- formation of H2O and SiH(OH)(GeH3)2 from H2O2 and SiH2(GeH3)2 in aqueous solution, 1 mol dm⁻³ in pure water, undissociated forms, no explicit solvent: LC-ωPBE-D3(BJ)/SMD//B3LYP-D4 (remark: checked against only a few measurements) Gibbs energy of reaction at 25 °C -402.0 kJ/mol
- formation of SiH3(OH) and SiF3(OH) from HF and SiF2(OH)(OSiH3) in aqueous solution, 1 mol dm⁻³ in pure water, undissociated forms, no explicit solvent: ωB97M-V/SMD//B3LYP-D4 (remark: checked against only a few measurements; the continuum hydrates HF too weakly) Gibbs energy of reaction at 25 °C -18.7 kJ/mol, electronic energy of reaction -12.4 kJ/mol
- the aqueous reaction Si(NH2)3(OSiH3) + H3PO4 → Si(NH2)3(OP(O)(OH)2) + SiH3(OH), undissociated molecules at 1 mol/L in pure water, no explicit solvent: DLPNO-CCSD(T)/CBS//B3LYP-D4 plus ωB97M-V/SMD solvation (remark: checked against only a few measurements) Gibbs energy of reaction at 25 °C -26.2 kJ/mol
- the aqueous reaction H2O2 + Si(OH)(GeH3)3 → H2O + Si(OH)(GeH3)2(OGeH3), undissociated molecules at 1 mol/L in pure water, no explicit solvent: LC-ωPBE-D3(BJ)/SMD//B3LYP-D4 (remark: checked against only a few measurements) Gibbs energy of reaction at 25 °C -439.2 kJ/mol